Calculated properties

Compound & Space group & System & Theory & Result \\
\hline
Cd1 Cu2 Se3 Si1 Te1 & Cm, #8 & - & AMSET without the carriers' screening of phonons (r2SCAN's bands fitted to HSE06's, with spin-orbit coupling) & AMSET electron drift mobility at T = 600 K 232 cm²/(V s); n-type PF_max at 600 K calculated with AMSET 7.0 μW/(cm K²); n-type Seebeck coefficient S (10¹⁹ cm⁻³, 600 K, AMSET) -163 μV/K; peak n-type ZT at 600 K with an assumed lattice thermal conductivity 0.33; AMSET-calculated n-type mobility at 600 K along the axis with the second-highest mobility 234 cm²/(V s); Fröhlich scattering rate for electrons in the pristine material at 600 K 43.4 per ps \\
Ge1 Sr2 & Fm$\bar{3}$m, #225 & temperature: 600, bands: hse06, carriers: electrons, doping: 19 & AMSET without the carriers' screening of phonons (r2SCAN's bands fitted to HSE06's, with spin-orbit coupling) & AMSET electron drift mobility at T = 600 K 15 cm²/(V s); AMSET-calculated n-type mobility at 600 K along the axis with the second-highest mobility 15 cm²/(V s); polar optical phonon (POP) fraction of intrinsic electron scattering at 600 K 92 %; Fröhlich scattering rate for electrons in the pristine material at 600 K 164.3 per ps; AMSET-calculated mobility at 600 K for an electron concentration of 10¹⁹ cm⁻³ 14 cm²/(V s); n-type electrical conductivity from AMSET at a carrier density of 10¹⁹ cm⁻³ and T = 600 K 23 S/cm \\
Sc1 Se2 Te2 Y1 & P2$_1$/c, #14 & temperature: 600, bands: hse06, carriers: electrons, doping: 19 & AMSET without the carriers' screening of phonons (r2SCAN's bands fitted to HSE06's, with spin-orbit coupling) & AMSET electron drift mobility at T = 600 K 59 cm²/(V s); AMSET-calculated n-type mobility at 600 K along the axis with the second-highest mobility 1 cm²/(V s); polar optical phonon (POP) fraction of intrinsic electron scattering at 600 K 60 %; Fröhlich scattering rate for electrons in the pristine material at 600 K 90.3 per ps; AMSET-calculated mobility at 600 K for an electron concentration of 10¹⁹ cm⁻³ 51 cm²/(V s); n-type electrical conductivity from AMSET at a carrier density of 10¹⁹ cm⁻³ and T = 600 K 82 S/cm \\
Sb1 Sc1 Se3 & R3m, #160 & temperature: 600, bands: hse06, carriers: electrons, doping: 19 & AMSET without the carriers' screening of phonons (r2SCAN's bands fitted to HSE06's, with spin-orbit coupling) & AMSET electron drift mobility at T = 600 K 13 cm²/(V s); AMSET-calculated n-type mobility at 600 K along the axis with the second-highest mobility 16 cm²/(V s); polar optical phonon (POP) fraction of intrinsic electron scattering at 600 K 90 %; Fröhlich scattering rate for electrons in the pristine material at 600 K 186.7 per ps; AMSET-calculated mobility at 600 K for an electron concentration of 10¹⁹ cm⁻³ 12 cm²/(V s); n-type electrical conductivity from AMSET at a carrier density of 10¹⁹ cm⁻³ and T = 600 K 19 S/cm \\
Mg6 Ni1 O8 & Fm$\bar{3}$m, #225 & - & AMSET without the carriers' screening of phonons (r2SCAN's bands fitted to HSE06's, with spin-orbit coupling) & AMSET electron drift mobility at T = 600 K 6 cm²/(V s); n-type PF_max at 600 K calculated with AMSET 4.3 μW/(cm K²); n-type Seebeck coefficient S (10¹⁹ cm⁻³, 600 K, AMSET) -427 μV/K; peak n-type ZT at 600 K with an assumed lattice thermal conductivity 0.23; AMSET-calculated n-type mobility at 600 K along the axis with the second-highest mobility 6 cm²/(V s); Fröhlich scattering rate for electrons in the pristine material at 600 K 256.5 per ps \\
Sn3 Te5 Zn2 & R3m, #160 & temperature: 600, bands: hse06, carriers: electrons, doping: 19 & AMSET without the carriers' screening of phonons (r2SCAN's bands fitted to HSE06's, with spin-orbit coupling) & AMSET electron drift mobility at T = 600 K 69 cm²/(V s); AMSET-calculated n-type mobility at 600 K along the axis with the second-highest mobility 76 cm²/(V s); polar optical phonon (POP) fraction of intrinsic electron scattering at 600 K 87 %; Fröhlich scattering rate for electrons in the pristine material at 600 K 80.6 per ps; AMSET-calculated mobility at 600 K for an electron concentration of 10¹⁹ cm⁻³ 64 cm²/(V s); n-type electrical conductivity from AMSET at a carrier density of 10¹⁹ cm⁻³ and T = 600 K 103 S/cm \\
MgZn2N2 & P-3m1 & - & AMSET without the carriers' screening of phonons (r2SCAN's bands fitted to HSE06's, with spin-orbit coupling) & AMSET electron drift mobility at T = 600 K 123 cm²/(V s); n-type PF_max at 600 K calculated with AMSET 2.8 μW/(cm K²); n-type Seebeck coefficient S (10¹⁹ cm⁻³, 600 K, AMSET) -142 μV/K; peak n-type ZT at 600 K with an assumed lattice thermal conductivity 0.14; AMSET-calculated n-type mobility at 600 K along the axis with the second-highest mobility 113 cm²/(V s); Fröhlich scattering rate for electrons in the pristine material at 600 K 85.4 per ps \\
InGaTe2 & R3m & temperature: 600, bands: hse06, carriers: electrons, doping: 19 & AMSET without the carriers' screening of phonons (r2SCAN's bands fitted to HSE06's, with spin-orbit coupling) & AMSET electron drift mobility at T = 600 K 90 cm²/(V s); AMSET-calculated n-type mobility at 600 K along the axis with the second-highest mobility 92 cm²/(V s); polar optical phonon (POP) fraction of intrinsic electron scattering at 600 K 76 %; Fröhlich scattering rate for electrons in the pristine material at 600 K 50.0 per ps; AMSET-calculated mobility at 600 K for an electron concentration of 10¹⁹ cm⁻³ 68 cm²/(V s); n-type electrical conductivity from AMSET at a carrier density of 10¹⁹ cm⁻³ and T = 600 K 109 S/cm \\
half-Heusler TiRhBi & - & temperature: 600, carriers: electrons, doping: 19 & AMSET, without screening, in r2SCAN with spin-orbit coupling & AMSET electron drift mobility at T = 600 K 7 cm²/(V s); n-type Seebeck coefficient S (10¹⁹ cm⁻³, 600 K, AMSET) -599 μV/K; n-type PF_max at 600 K calculated with AMSET 40.3 μW/(cm K²) \\